Relaxed structures from a DFT study of Be on Si's site at the 90° Shockley partial in Si (Fd-3m)

They can include metastable forms and reference structures, such as a clean host or a free molecule. Learned potentials proposed many of the starting structures, and made any amorphous part.

The defect in the dipole's cell (BeSi575), relaxed in r2SCAN:
576
Lattice="18.8433 -18.9121 -0.0004 21.0148 18.9121 -0.0003 0 0 15.3992" pbc="T T T"
Si 23.08 -12.995 0.046
Si 18.669 -12.203 0.042
Si 25.254 -12.159 0.036
Si 11.929 -9.847 0.035
Si 14.168 -9.047 0.001
Si 30.716 5.8 0.048
Si 19.584 9.069 0.004
Si 26.256 9.062 0.011
Si 21.815 9.822 0.034
Si 28.494 9.855 0.033
Si 15.173 12.168 0.037
Si 21.003 -16.159 0.109
Si 16.554 -15.351 0.098
Si 16.453 -12.989 0.052
Si 7.473 -6.659 0.06
Si 9.703 -5.79 0.051
Si 9.695 -3.374 0.071
Si 31.777 -2.885 0.129
Si 5.065 -2.758 0.117
Si 35.356 2.757 0.112
Si 8.646 2.894 0.129
Si 30.727 3.385 0.067
Si 4.339 3.562 0.106
Si 32.948 6.666 0.053
Si 21.753 12.188 0.069
Si 17.35 12.995 0.057
Si 23.967 12.982 0.066
Si 23.868 15.344 0.104
Si 17.242 15.35 0.109
Si 19.424 16.148 0.121
Si 37.943 -0.402 0.205
Si 2.479 0.393 0.203
Si 4.736 -0.401 0.267
Si 35.687 0.4 0.268
Si 31.334 -0.606 0.534
Si 9.087 0.616 0.535
Si 29.062 -0.613 1.419
Si 11.359 0.627 1.422
Si 15.745 -0.393 1.685
Si 22.416 -0.375 1.744
Si 18.006 0.402 1.744
Si 24.678 0.416 1.682
Si 26.37 -5.921 1.838
Si 26.433 -3.581 1.797
Si 13.149 -3.473 1.822
Si 19.901 -3.535 1.821
Si 28.648 -2.896 1.781
Si 15.448 -2.739 1.814
Si 22.136 -2.728 1.809
Si 18.29 2.754 1.809
Si 24.972 2.764 1.812
Si 11.776 2.909 1.78
Si 27.274 3.492 1.818
Si 13.991 3.598 1.797
Si 20.522 3.569 1.817
Si 14.056 5.936 1.837
Si 15.293 -9.837 1.931
Si 21.945 -9.844 1.916
Si 28.52 -9.797 1.861
Si 17.525 -9.054 1.917
Si 24.141 -9.037 1.904
Si 30.74 -6.786 1.857
Si 17.559 -6.689 1.873
Si 24.164 -6.69 1.861
Si 13.084 -5.854 1.879
Si 19.791 -5.897 1.863
Si 20.644 5.934 1.873
Si 27.335 5.872 1.877
Si 16.261 6.708 1.861
Si 22.871 6.744 1.854
Si 9.685 6.798 1.857
Si 16.289 9.054 1.901
Si 11.906 9.809 1.861
Si 18.49 9.832 1.949
Si 25.094 9.821 1.924
Si 17.69 -16.147 2.031
Si 19.89 -15.355 2.025
Si 13.089 -13.015 1.984
Si 19.782 -12.996 1.974
Si 15.316 -12.209 1.97
Si 21.981 -12.201 1.964
Si 10.813 -9.025 1.961
Si 10.827 -6.62 1.963
Si 32.921 -5.982 1.968
Si 6.308 -5.898 1.99
Si 32.857 -3.65 2.041
Si 6.242 -3.525 2.028
Si 34.989 -2.76 2.043
Si 8.463 -2.654 2.033
Si 31.957 2.66 2.03
Si 5.436 2.761 2.042
Si 34.179 3.524 2.023
Si 7.566 3.657 2.042
Si 7.505 5.989 1.967
Si 29.594 6.633 1.96
Si 29.608 9.038 1.962
Si 22.845 9.106 2.032
Si 18.455 12.195 1.971
Si 25.099 12.197 1.986
Si 20.667 12.96 2.026
Si 20.534 15.331 2.037
Si 22.731 16.132 2.039
Si 1.405 -0.414 2.121
Si 39.015 0.402 2.122
Si 34.618 -0.413 2.216
Si 5.803 0.412 2.216
Si 8.084 -0.316 2.395
Si 32.338 0.324 2.394
Si 12.374 -0.306 3.416
Si 28.049 0.321 3.414
Si 25.754 -0.387 3.582
Si 14.667 0.408 3.585
Si 29.651 -3.745 3.732
Si 16.552 -3.535 3.745
Si 23.203 -3.522 3.737
Si 18.812 -2.745 3.741
Si 25.425 -2.732 3.713
Si 12.023 -2.647 3.739
Si 19.084 -0.391 3.676
Si 21.338 0.421 3.674
Si 28.397 2.663 3.736
Si 15.001 2.751 3.713
Si 21.611 2.777 3.739
Si 17.22 3.55 3.734
Si 23.869 3.571 3.738
Si 10.773 3.757 3.731
Si 18.637 -9.841 3.847
Si 25.224 -9.825 3.834
Si 20.852 -9.048 3.836
Si 27.422 -9.048 3.788
Si 14.198 -6.666 3.808
Si 20.884 -6.686 3.792
Si 27.426 -6.727 3.768
Si 29.646 -6.05 3.769
Si 16.451 -5.9 3.793
Si 23.098 -5.882 3.781
Si 17.342 5.909 3.777
Si 23.96 5.941 3.785
Si 10.78 6.062 3.77
Si 13 6.741 3.766
Si 26.22 6.689 3.803
Si 19.539 6.757 3.782
Si 13.005 9.062 3.789
Si 19.7 9.125 3.833
Si 26.244 9.072 3.85
Si 15.205 9.833 3.833
Be 21.792 9.812 3.829
Si 16.554 -15.351 3.948
Si 16.453 -12.989 3.901
Si 23.079 -12.995 3.896
Si 18.669 -12.203 3.892
Si 25.254 -12.161 3.886
Si 11.929 -9.847 3.885
Si 14.168 -9.047 3.851
Si 7.474 -6.658 3.906
Si 9.704 -5.79 3.9
Si 9.695 -3.375 3.921
Si 30.727 3.385 3.917
Si 30.716 5.801 3.897
Si 32.947 6.666 3.903
Si 28.487 9.855 3.885
Si 21.752 12.076 3.93
Si 15.176 12.169 3.887
Si 17.355 12.994 3.9
Si 23.935 12.96 3.91
Si 21.002 -16.16 3.958
Si 31.778 -2.885 3.978
Si 5.062 -2.765 3.966
Si 35.355 2.757 3.962
Si 8.647 2.894 3.979
Si 4.339 3.561 3.955
Si 17.241 15.349 3.958
Si 23.863 15.331 3.954
Si 19.425 16.151 3.963
Si 4.733 -0.405 4.117
Si 37.942 -0.4 4.053
Si 2.477 0.392 4.051
Si 35.686 0.401 4.117
Si 31.334 -0.607 4.383
Si 9.088 0.616 4.385
Si 29.062 -0.614 5.269
Si 11.36 0.627 5.271
Si 15.745 -0.392 5.534
Si 24.677 0.417 5.529
Si 26.433 -3.581 5.646
Si 28.648 -2.896 5.63
Si 22.416 -0.374 5.592
Si 18.006 0.404 5.593
Si 11.777 2.91 5.63
Si 13.992 3.599 5.645
Si 28.52 -9.798 5.711
Si 30.74 -6.787 5.706
Si 17.559 -6.689 5.723
Si 24.164 -6.69 5.711
Si 13.084 -5.854 5.729
Si 19.791 -5.897 5.712
Si 26.37 -5.921 5.687
Si 13.149 -3.473 5.672
Si 19.901 -3.535 5.67
Si 15.449 -2.738 5.664
Si 22.136 -2.727 5.657
Si 18.29 2.757 5.655
Si 24.972 2.766 5.657
Si 27.274 3.493 5.667
Si 20.522 3.576 5.662
Si 14.059 5.938 5.687
Si 20.641 5.944 5.694
Si 27.335 5.874 5.722
Si 16.265 6.711 5.703
Si 9.686 6.797 5.706
Si 22.862 6.769 5.703
Si 22.854 9.153 5.667
Si 11.906 9.809 5.711
Si 18.498 9.841 5.726
Si 13.089 -13.015 5.834
Si 19.782 -12.996 5.823
Si 15.316 -12.209 5.82
Si 21.981 -12.201 5.814
Si 15.293 -9.837 5.78
Si 21.945 -9.844 5.766
Si 17.525 -9.054 5.767
Si 10.814 -9.025 5.811
Si 24.142 -9.037 5.754
Si 10.827 -6.62 5.812
Si 32.922 -5.982 5.816
Si 6.316 -5.893 5.838
Si 7.505 5.989 5.817
Si 29.595 6.634 5.809
Si 29.609 9.038 5.809
Si 16.295 9.057 5.755
Si 25.106 9.833 5.786
Si 18.453 12.2 5.821
Si 25.108 12.209 5.819
Si 20.661 12.988 5.806
Si 17.69 -16.146 5.881
Si 19.89 -15.355 5.874
Si 32.858 -3.65 5.891
Si 6.244 -3.52 5.877
Si 34.989 -2.759 5.892
Si 8.465 -2.652 5.882
Si 31.957 2.66 5.879
Si 5.436 2.762 5.89
Si 34.179 3.525 5.873
Si 7.566 3.656 5.891
Si 20.53 15.348 5.884
Si 22.732 16.138 5.883
Si 1.406 -0.41 5.971
Si 39.014 0.404 5.971
Si 34.618 -0.412 6.066
Si 5.802 0.413 6.064
Si 8.084 -0.315 6.244
Si 32.338 0.324 6.243
Si 12.375 -0.304 7.266
Si 28.049 0.321 7.263
Si 25.754 -0.386 7.43
Si 14.669 0.409 7.435
Si 19.084 -0.392 7.524
Si 21.337 0.421 7.521
Si 27.422 -9.048 7.638
Si 20.884 -6.686 7.642
Si 27.426 -6.727 7.617
Si 29.646 -6.05 7.619
Si 16.452 -5.9 7.643
Si 23.098 -5.882 7.63
Si 29.651 -3.745 7.582
Si 16.552 -3.536 7.595
Si 23.203 -3.522 7.586
Si 18.812 -2.745 7.59
Si 25.425 -2.732 7.561
Si 12.025 -2.646 7.589
Si 28.397 2.663 7.584
Si 15 2.753 7.562
Si 21.609 2.777 7.583
Si 17.222 3.547 7.584
Si 23.867 3.569 7.583
Si 10.773 3.757 7.58
Si 17.332 5.906 7.625
Si 23.963 5.939 7.621
Si 10.78 6.062 7.62
Si 13 6.741 7.615
Si 19.545 6.714 7.63
Si 13.003 9.061 7.64
Si 23.08 -12.995 7.745
Si 18.669 -12.203 7.742
Si 25.254 -12.16 7.735
Si 11.93 -9.847 7.734
Si 18.637 -9.841 7.697
Si 25.225 -9.824 7.684
Si 14.169 -9.048 7.701
Si 20.852 -9.048 7.685
Si 14.198 -6.666 7.658
Si 30.717 5.801 7.746
Si 26.223 6.687 7.651
Si 19.583 9.077 7.67
Si 26.259 9.068 7.696
Si 15.202 9.835 7.68
Si 21.813 9.841 7.665
Si 28.498 9.858 7.737
Si 15.172 12.169 7.738
Si 21.749 12.206 7.746
Si 17.349 12.999 7.744
Si 21.003 -16.157 7.808
Si 16.553 -15.351 7.798
Si 16.453 -12.989 7.751
Si 7.477 -6.656 7.756
Si 9.706 -5.788 7.751
Si 9.696 -3.373 7.771
Si 31.778 -2.885 7.828
Si 5.067 -2.755 7.815
Si 35.355 2.758 7.812
Si 8.647 2.895 7.829
Si 30.728 3.385 7.767
Si 4.339 3.562 7.805
Si 32.948 6.666 7.753
Si 23.969 12.987 7.751
Si 23.869 15.35 7.802
Si 17.24 15.352 7.809
Si 19.42 16.159 7.813
Si 37.941 -0.395 7.904
Si 2.478 0.395 7.902
Si 4.736 -0.399 7.967
Si 35.685 0.403 7.968
Si 31.334 -0.607 8.233
Si 9.088 0.617 8.235
Si 29.062 -0.614 9.118
Si 11.36 0.627 9.121
Si 15.745 -0.393 9.384
Si 22.415 -0.375 9.441
Si 18.007 0.401 9.444
Si 24.677 0.416 9.377
Si 26.37 -5.921 9.536
Si 26.432 -3.581 9.495
Si 13.149 -3.473 9.522
Si 19.901 -3.535 9.519
Si 28.648 -2.896 9.479
Si 15.449 -2.739 9.514
Si 22.136 -2.728 9.506
Si 18.288 2.751 9.506
Si 24.972 2.765 9.505
Si 11.777 2.91 9.48
Si 27.274 3.491 9.515
Si 13.991 3.598 9.495
Si 20.522 3.56 9.515
Si 14.056 5.937 9.537
Si 15.295 -9.837 9.63
Si 21.945 -9.843 9.615
Si 28.52 -9.797 9.561
Si 17.526 -9.054 9.617
Si 24.141 -9.036 9.603
Si 30.739 -6.787 9.557
Si 17.559 -6.689 9.573
Si 24.164 -6.689 9.56
Si 13.085 -5.854 9.579
Si 19.791 -5.897 9.562
Si 20.632 5.922 9.555
Si 27.337 5.871 9.573
Si 16.263 6.707 9.556
Si 22.866 6.711 9.562
Si 9.686 6.798 9.556
Si 16.287 9.052 9.602
Si 22.895 9.076 9.611
Si 11.905 9.809 9.561
Si 25.131 9.845 9.628
Si 18.488 9.852 9.607
Si 17.691 -16.145 9.732
Si 19.89 -15.354 9.724
Si 13.09 -13.015 9.684
Si 19.783 -12.995 9.673
Si 15.317 -12.209 9.67
Si 21.982 -12.2 9.663
Si 10.817 -9.024 9.662
Si 10.828 -6.62 9.663
Si 32.92 -5.981 9.667
Si 6.319 -5.891 9.687
Si 32.857 -3.649 9.742
Si 6.245 -3.518 9.727
Si 34.987 -2.759 9.743
Si 8.466 -2.651 9.733
Si 31.957 2.66 9.729
Si 5.437 2.765 9.741
Si 34.179 3.525 9.723
Si 7.566 3.658 9.741
Si 7.506 5.991 9.667
Si 29.596 6.633 9.659
Si 29.613 9.038 9.661
Si 18.444 12.208 9.668
Si 25.106 12.217 9.673
Si 20.645 12.998 9.68
Si 20.531 15.355 9.732
Si 22.732 16.145 9.735
Si 1.407 -0.405 9.821
Si 39.014 0.406 9.822
Si 34.618 -0.412 9.916
Si 5.803 0.417 9.915
Si 8.084 -0.314 10.095
Si 32.338 0.323 10.093
Si 12.374 -0.305 11.116
Si 28.049 0.32 11.112
Si 25.754 -0.387 11.279
Si 14.668 0.408 11.285
Si 29.65 -3.744 11.431
Si 16.552 -3.537 11.445
Si 23.203 -3.522 11.436
Si 18.813 -2.747 11.441
Si 25.425 -2.733 11.41
Si 12.025 -2.646 11.439
Si 19.084 -0.394 11.375
Si 21.339 0.416 11.373
Si 28.397 2.661 11.434
Si 14.999 2.752 11.413
Si 21.61 2.768 11.437
Si 17.221 3.544 11.435
Si 23.871 3.556 11.438
Si 10.773 3.757 11.431
Si 18.637 -9.841 11.547
Si 25.224 -9.823 11.534
Si 20.852 -9.047 11.535
Si 27.42 -9.047 11.487
Si 14.198 -6.666 11.508
Si 20.884 -6.686 11.492
Si 27.425 -6.726 11.467
Si 29.645 -6.05 11.469
Si 16.452 -5.9 11.493
Si 23.098 -5.881 11.48
Si 17.327 5.901 11.479
Si 23.97 5.92 11.486
Si 10.78 6.062 11.47
Si 12.999 6.741 11.466
Si 19.543 6.704 11.489
Si 26.226 6.681 11.503
Si 13.004 9.061 11.489
Si 19.575 9.064 11.537
Si 15.203 9.834 11.533
Si 21.793 9.847 11.549
Si 16.553 -15.351 11.648
Si 16.453 -12.989 11.601
Si 23.081 -12.993 11.595
Si 18.669 -12.203 11.592
Si 25.254 -12.159 11.585
Si 11.933 -9.847 11.585
Si 14.171 -9.048 11.551
Si 7.475 -6.656 11.607
Si 9.706 -5.789 11.6
Si 9.696 -3.373 11.621
Si 30.728 3.384 11.616
Si 30.717 5.8 11.596
Si 32.949 6.666 11.602
Si 26.255 9.062 11.553
Si 28.495 9.857 11.585
Si 15.171 12.169 11.588
Si 21.753 12.208 11.604
Si 17.347 12.998 11.6
Si 23.971 12.991 11.608
Si 21.004 -16.156 11.658
Si 31.777 -2.884 11.678
Si 5.067 -2.754 11.666
Si 35.355 2.757 11.662
Si 8.647 2.895 11.679
Si 4.339 3.564 11.655
Si 17.241 15.352 11.659
Si 23.869 15.352 11.652
Si 19.42 16.156 11.666
Si 4.736 -0.398 11.816
Si 37.943 -0.398 11.754
Si 2.479 0.397 11.752
Si 35.686 0.401 11.818
Si 31.334 -0.606 12.083
Si 9.088 0.617 12.085
Si 29.062 -0.613 12.969
Si 11.359 0.627 12.971
Si 15.745 -0.394 13.234
Si 24.679 0.411 13.229
Si 26.432 -3.579 13.346
Si 28.647 -2.895 13.33
Si 22.416 -0.378 13.293
Si 18.006 0.399 13.294
Si 11.776 2.91 13.33
Si 13.991 3.597 13.346
Si 28.519 -9.797 13.41
Si 30.739 -6.786 13.406
Si 17.559 -6.689 13.423
Si 24.164 -6.689 13.411
Si 13.084 -5.854 13.429
Si 19.791 -5.897 13.412
Si 26.369 -5.919 13.387
Si 13.149 -3.473 13.372
Si 19.901 -3.536 13.37
Si 15.449 -2.74 13.364
Si 22.136 -2.729 13.358
Si 18.288 2.75 13.358
Si 24.974 2.756 13.358
Si 27.275 3.489 13.366
Si 20.523 3.557 13.366
Si 14.055 5.936 13.387
Si 20.634 5.918 13.413
Si 27.338 5.869 13.426
Si 16.261 6.705 13.41
Si 22.868 6.705 13.418
Si 9.685 6.799 13.406
Si 11.903 9.81 13.409
Si 13.089 -13.015 13.534
Si 19.783 -12.996 13.523
Si 15.317 -12.209 13.52
Si 21.981 -12.201 13.514
Si 15.294 -9.837 13.48
Si 21.945 -9.843 13.466
Si 17.525 -9.054 13.467
Si 10.817 -9.025 13.509
Si 24.141 -9.036 13.454
Si 10.827 -6.62 13.513
Si 32.919 -5.981 13.518
Si 6.317 -5.892 13.539
Si 7.506 5.991 13.516
Si 29.597 6.632 13.508
Si 29.613 9.037 13.51
Si 16.287 9.051 13.456
Si 22.894 9.069 13.478
Si 18.487 9.849 13.475
Si 25.13 9.841 13.485
Si 18.445 12.205 13.522
Si 25.104 12.214 13.529
Si 20.647 12.99 13.544
Si 17.69 -16.147 13.582
Si 19.89 -15.355 13.575
Si 32.857 -3.649 13.591
Si 6.244 -3.52 13.577
Si 34.988 -2.76 13.593
Si 8.465 -2.652 13.583
Si 31.957 2.66 13.579
Si 5.437 2.764 13.591
Si 34.179 3.524 13.573
Si 7.566 3.658 13.591
Si 20.533 15.349 13.584
Si 22.732 16.142 13.587
Si 1.408 -0.408 13.671
Si 39.015 0.403 13.673
Si 34.619 -0.412 13.766
Si 5.803 0.417 13.765
Si 8.084 -0.315 13.944
Si 32.338 0.324 13.943
Si 12.374 -0.305 14.966
Si 28.049 0.32 14.963
Si 25.754 -0.387 15.132
Si 14.668 0.408 15.135
Si 19.084 -0.393 15.226
Si 21.338 0.418 15.224
Si 27.422 -9.047 15.337
Si 20.884 -6.686 15.342
Si 27.425 -6.726 15.317
Si 29.646 -6.05 15.319
Si 16.451 -5.9 15.342
Si 23.098 -5.882 15.331
Si 29.65 -3.744 15.281
Si 16.552 -3.536 15.295
Si 23.203 -3.522 15.287
Si 18.812 -2.746 15.291
Si 25.425 -2.732 15.263
Si 12.024 -2.647 15.289
Si 28.397 2.662 15.286
Si 14.999 2.751 15.263
Si 21.611 2.771 15.291
Si 17.221 3.544 15.285
Si 23.873 3.555 15.286
Si 10.772 3.757 15.28
Si 17.33 5.902 15.332
Si 23.97 5.917 15.344
Si 10.779 6.062 15.319
Si 12.998 6.74 15.317
Si 19.544 6.707 15.344
Si 13.001 9.061 15.336
Si 18.637 -9.841 15.397
Si 25.224 -9.824 15.384
Si 20.852 -9.047 15.385
Si 14.198 -6.666 15.358
Si 26.224 6.682 15.352
Si 15.198 9.833 15.384
